Formula  System  Method  Remark  ¹⁷O quadrupolar coupling constant C_Q [MHz]
amorphous InGaZnO4 with a low mass density of 4.75 g cm⁻³  O atom (bonded to 1 In, 1 Ga and 2 Zn; 3.37 Å from the defect) at an O vacancy (charge +2; the missing O was bonded to 1 Ga and 2 Zn; nearest metals Ga at 2.5 Å, Zn at 2.8 Å, Zn at 2.9 Å, In at 3.0 Å and Ga at 3.7 Å)  LAK on r2SCAN geometries  such values missed their lab check; a learned potential made the glass  2.85